First-principles data

PET-MAD-S 1.6 (machine-learned potential) gives rhombohedral Ga$_{4}$NPAs$_{2}$ (R3m, #160) a volume of 19.1 Å³ per atom.